[transition-state theory with Eckart tunneling on ωB97M-V//ωB97X-D3(BJ)] formation of RhCl2 and HCl from RhCl3 and a free H atom via gas-phase abstraction (remark: not checked against measurements; in ωB97M-V at 300 °C it's limited by collisions, so only an upper bound; a ground state's spin is unsure; needs a change of spin, so may be far slower; overstated, as the saddle lies below the reactants): log10 of the reaction probability per collision (100 °C, doublet path, high-pressure limit) = 0.0, log10 of the reaction probability per collision (200 °C, doublet path, high-pressure limit) = 0.0, log10 of the reaction probability per collision (300 °C, doublet path, high-pressure limit) = 0.0, log10 of the reaction probability per collision (400 °C, doublet path, high-pressure limit) = 0.0
[transition-state theory on optB88-vdW//r2SCAN+rVV10] bare molybdenum(110), reaction MoO2Br2 → MoO2Br* + Br* at a full inhibitor layer of (dimethylamino)trimethylsilane (bound by SiMe3(NMe2) → SiC5H14N* + ½ H2; 2.0 per nm²), less one molecule per cell,, 1.54 nm² supercell, gas pressure 10 Pa (remark: not checked against measurements; an upper limit; with estimated vibrations): log10 γ (γ = reaction probability per collision) at 400 °C = 0.0
[transition-state theory with Eckart tunneling on ωB97M-V//ωB97X-D3(BJ)] gas-phase protolysis Ni(CH2CHCH2)Cp + HCOOH → Ni(CH2CHCH2)(HCOO) + CpH (remark: this method missed its lab check on rates; part of the path wasn't followed, so the barrier may be higher): log₁₀ reaction probability per collision (100 °C, high-pressure limit) = -13.7, log₁₀ reaction probability per collision (200 °C, high-pressure limit) = -12.1, log₁₀ reaction probability per collision (300 °C, high-pressure limit) = -10.9, log₁₀ reaction probability per collision (400 °C, high-pressure limit) = -10.1
[transition-state theory with Eckart tunneling on ωB97M-V//ωB97X-D3(BJ)] the gas-phase ligand exchange WF6 + AlH(CH3)2 → WHF5 + Al(CH3)2F (remark: not checked against measurements; overstated, as the saddle lies below the reactants): log₁₀ reaction probability per collision (100 °C, high-pressure limit) = -5.2, log₁₀ reaction probability per collision (200 °C, high-pressure limit) = -5.1, log₁₀ reaction probability per collision (300 °C, high-pressure limit) = -5.0, log₁₀ reaction probability per collision (400 °C, high-pressure limit) = -4.9
[transition-state theory with Eckart tunneling on ωB97M-V//ωB97X-D3(BJ)] gas-phase oxidative addition of CH3CH2I to PtCl2(CO) to form Pt(C2H5)Cl2I(CO) (remark: this method missed its lab check on rates; may be far slower at low pressure; the pair may be trapped as a complex; backside and radical paths weren't searched): log₁₀ reaction probability per collision (100 °C, high-pressure limit) = -6.5, log₁₀ reaction probability per collision (200 °C, high-pressure limit) = -6.3, log₁₀ reaction probability per collision (300 °C, high-pressure limit) = -6.2, log₁₀ reaction probability per collision (400 °C, high-pressure limit) = -6.0
[transition-state theory with Eckart tunneling on ωB97M-V//ωB97X-D3(BJ)] formation of Al(CH2)(CH3)Cl and HCl from Al(CH3)2Cl and a free Cl atom via gas-phase abstraction (remark: in ωB97M-V at 300 °C it's limited by collisions, so only an upper bound; overstated, as the saddle lies below the reactants; the pair may be trapped as a complex): log₁₀ reaction probability per collision (100 °C, high-pressure limit) = 0.0, log₁₀ reaction probability per collision (200 °C, high-pressure limit) = -0.1, log₁₀ reaction probability per collision (300 °C, high-pressure limit) = -0.3, log₁₀ reaction probability per collision (400 °C, high-pressure limit) = -0.5
[transition-state theory on r2SCAN+rVV10] clean (100)-oriented TiN surface, reaction Mo(NtBu)2(NMe2)2 → Mo(NtBu)2(NMe2)* + NMe2* (Mo(NtBu)2(NMe2)2 = bis(tert-butylimido)bis(dimethylamido)molybdenum) at a full inhibitor layer of butanal (bound by butanal → C4H7O* + ½ H2; 5.6 per nm²), 1.78 nm² supercell, gas pressure 10 Pa (remark: not checked against measurements; from a constrained structure, not a true saddle; the inhibitors move aside, over an unknown barrier; with estimated vibrations): log10 γ (γ = reaction probability per collision) at 250 °C = -48.3
[transition-state theory with Eckart tunneling on ωB97M-V//ωB97X-D3(BJ)] gas-phase abstraction reaction of MoCl4 with CH3 to give MoCl3 and CH3Cl (remark: not checked against measurements): log₁₀ reaction probability per collision (100 °C, high-pressure limit) = -8.8, log₁₀ reaction probability per collision (200 °C, high-pressure limit) = -7.7, log₁₀ reaction probability per collision (300 °C, high-pressure limit) = -6.9, log₁₀ reaction probability per collision (400 °C, high-pressure limit) = -6.4
[transition-state theory with Eckart tunneling on ωB97M-V//ωB97X-D3(BJ)] gas-phase silylation reaction InCl3 + Si2H6 → In(SiH3)Cl2 + SiH3Cl (remark: not checked against measurements): log₁₀ reaction probability per collision (100 °C, high-pressure limit) = -19.4, log₁₀ reaction probability per collision (200 °C, high-pressure limit) = -16.3, log₁₀ reaction probability per collision (300 °C, high-pressure limit) = -14.3, log₁₀ reaction probability per collision (400 °C, high-pressure limit) = -12.9
[transition-state theory with Eckart tunneling on ωB97M-V//ωB97X-D3(BJ)] gas-phase oxidative addition Pt(acac)2 + H2O → PtH(acac)2(OH), acac: acetylacetonate (remark: this method missed its lab check on rates; may be far slower at low pressure): log₁₀ reaction probability per collision (100 °C, high-pressure limit) = -31.6, log₁₀ reaction probability per collision (200 °C, high-pressure limit) = -25.8, log₁₀ reaction probability per collision (300 °C, high-pressure limit) = -22.0, log₁₀ reaction probability per collision (400 °C, high-pressure limit) = -19.2
[transition-state theory with Eckart tunneling on ωB97M-V//ωB97X-D3(BJ)] protonolysis reaction Al(CH3)2Cl(g) + CH3OH(g) → Al(CH3O)(CH3)Cl(g) + CH4(g) (remark: this method missed its lab check on rates; overstated, as the saddle lies below the reactants): log₁₀ reaction probability per collision (100 °C, high-pressure limit) = -2.6, log₁₀ reaction probability per collision (200 °C, high-pressure limit) = -3.2, log₁₀ reaction probability per collision (300 °C, high-pressure limit) = -3.5, log₁₀ reaction probability per collision (400 °C, high-pressure limit) = -3.7
[transition-state theory with Eckart tunneling on ωB97M-V//ωB97X-D3(BJ)] the gas-phase abstraction SiH3N(CH3)2 + OH → SiH2N(CH3)2 + H2O (remark: overstated, as the saddle lies below the reactants): log₁₀ reaction probability per collision (100 °C, high-pressure limit) = -2.7, log₁₀ reaction probability per collision (200 °C, high-pressure limit) = -2.9, log₁₀ reaction probability per collision (300 °C, high-pressure limit) = -3.0, log₁₀ reaction probability per collision (400 °C, high-pressure limit) = -3.0
[transition-state theory on rev-vdW-DF2//r2SCAN+rVV10] bare tungsten(110), reaction Mo(CO)6 → Mo(CO)5* + CO* at a full inhibitor layer of aniline (bound by aniline → C6H6N* + ½ H2; 2.0 per nm²), 1.48 nm² supercell, gas pressure 10 Pa (remark: not checked against measurements; an upper limit; with estimated vibrations): log10 γ (γ = reaction probability per collision) at 250 °C = 0.0
[transition-state theory with Eckart tunneling on ωB97M-V//ωB97X-D3(BJ)] gas-phase silylation Ta((CH3)3CN)(N(CH3)2)3 + SiH4 → Ta((CH3)3CN)(N(CH3)2)2(SiH3) + HN(CH3)2 (remark: not checked against measurements): log₁₀ reaction probability per collision (100 °C, high-pressure limit) = -20.8, log₁₀ reaction probability per collision (200 °C, high-pressure limit) = -17.2, log₁₀ reaction probability per collision (300 °C, high-pressure limit) = -14.7, log₁₀ reaction probability per collision (400 °C, high-pressure limit) = -13.0
[transition-state theory on HSE06-D3(BJ)//r2SCAN+rVV10] (3 NH2 + 1 NH3) per 4 top Al atoms on AlN(0001), reaction N-H* + Hf(NO3)4 → N-Hf(NO3)3* + HNO3, 1.00 nm² supercell, gas pressure 10 Pa (remark: r2SCAN+rVV10 missed its lab check on sticking probabilities; a higher saddle may lie on the way; an upper limit; the polar slab has an unscreened field): log10 γ (γ = reaction probability per collision) at 250 °C = -18.8
[transition-state theory with Eckart tunneling on ωB97M-V//ωB97X-D3(BJ)] gas-phase reaction MoOCl4 + Si(OH)(OSiH3)3 → MoO(OSi(OSiH3)3)Cl3 + HCl, second reactant: a molecular model of a lone silanol; surface modeled: silica (remark: not checked against measurements): log₁₀ reaction probability per collision (100 °C, high-pressure limit) = -8.0, log₁₀ reaction probability per collision (200 °C, high-pressure limit) = -7.9, log₁₀ reaction probability per collision (300 °C, high-pressure limit) = -7.8, log₁₀ reaction probability per collision (400 °C, high-pressure limit) = -7.7
[transition-state theory with Eckart tunneling on ωB97M-V//ωB97X-D3(BJ)] bimolecular gas-phase addition [Nb((CH3)3CN)(N(CH3)2)3] + NH3 → [Nb((CH3)3CNH)(N(CH3)2)3(NH2)] (remark: not checked against measurements; may be far slower at low pressure): log₁₀ reaction probability per collision (100 °C, high-pressure limit) = -14.5, log₁₀ reaction probability per collision (200 °C, high-pressure limit) = -12.5, log₁₀ reaction probability per collision (300 °C, high-pressure limit) = -11.1, log₁₀ reaction probability per collision (400 °C, high-pressure limit) = -10.0
[transition-state theory with Eckart tunneling on ωB97M-V//ωB97X-D3(BJ)] gas-phase reaction CH3CH2SH + SiCl(OSiH3)3 → HCl + Si(OSiH3)3(SCH2CH3), second reactant: a molecular model of a chloride; surface modeled: silica (remark: not checked against measurements): log₁₀ reaction probability per collision (100 °C, high-pressure limit) = -23.0, log₁₀ reaction probability per collision (200 °C, high-pressure limit) = -19.8, log₁₀ reaction probability per collision (300 °C, high-pressure limit) = -17.7, log₁₀ reaction probability per collision (400 °C, high-pressure limit) = -16.1
[transition-state theory with Eckart tunneling on ωB97M-V//ωB97X-D3(BJ)] the gas-phase oxidative addition IrCl(CO)3 + HCl → IrHCl2(CO)3 (remark: this method missed its lab check on rates; may be far slower at low pressure): log₁₀ reaction probability per collision (100 °C, high-pressure limit) = -16.3, log₁₀ reaction probability per collision (200 °C, high-pressure limit) = -13.8, log₁₀ reaction probability per collision (300 °C, high-pressure limit) = -12.1, log₁₀ reaction probability per collision (400 °C, high-pressure limit) = -10.9
[transition-state theory with Eckart tunneling on ωB97M-V//ωB97X-D3(BJ)] gas-phase abstraction reaction of ZrCl4 with SiCl3 to give ZrCl3 and SiCl4 (remark: not checked against measurements): log₁₀ reaction probability per collision (100 °C, high-pressure limit) = -8.6, log₁₀ reaction probability per collision (200 °C, high-pressure limit) = -7.9, log₁₀ reaction probability per collision (300 °C, high-pressure limit) = -7.5, log₁₀ reaction probability per collision (400 °C, high-pressure limit) = -7.2
[transition-state theory with Eckart tunneling on ωB97M-V//ωB97X-D3(BJ)] gas-phase reaction HfI4 + SiCl(OSiH3)3 → HfClI3 + SiI(OSiH3)3, second reactant: a molecular model of a chloride; surface modeled: silica (remark: not checked against measurements; another of the model's groups binds in the highest saddle, which may lie too low): log₁₀ reaction probability per collision (100 °C, high-pressure limit) = -16.3, log₁₀ reaction probability per collision (200 °C, high-pressure limit) = -14.5, log₁₀ reaction probability per collision (300 °C, high-pressure limit) = -13.3, log₁₀ reaction probability per collision (400 °C, high-pressure limit) = -12.4
[transition-state theory with Eckart tunneling on ωB97M-V//ωB97X-D3(BJ)] the gas-phase reaction HfCl4 + SiH3NHSiH3 → Hf(N(SiH3)2)Cl3 + HCl, second reactant: a molecular model of an imide bridge; surface modeled: silicon nitride (remark: not checked against measurements; another of the model's groups binds in the highest saddle, which may lie too low): log₁₀ reaction probability per collision (100 °C, high-pressure limit) = -14.6, log₁₀ reaction probability per collision (200 °C, high-pressure limit) = -12.7, log₁₀ reaction probability per collision (300 °C, high-pressure limit) = -11.4, log₁₀ reaction probability per collision (400 °C, high-pressure limit) = -10.5
[transition-state theory with Eckart tunneling on ωB97M-V//ωB97X-D3(BJ)] the gas-phase ligand exchange BCl3 + SiH(CH3)3 → BHCl2 + SiCl(CH3)3 (remark: not checked against measurements): log₁₀ reaction probability per collision (100 °C, high-pressure limit) = -13.2, log₁₀ reaction probability per collision (200 °C, high-pressure limit) = -11.4, log₁₀ reaction probability per collision (300 °C, high-pressure limit) = -10.3, log₁₀ reaction probability per collision (400 °C, high-pressure limit) = -9.5
[transition-state theory on r2SCAN+rVV10] bare ruthenium(0001), reaction SiH3(NiPr2) → SiH2(NiPr2)* + H* (SiH3(NiPr2) = (diisopropylamino)silane), 1.01 nm² supercell, gas pressure 10 Pa (remark: this method missed its lab check on sticking probabilities; a lower, reacted state exists; an upper limit; no saddle was found): log10 γ (γ = reaction probability per collision) at 250 °C = 0.0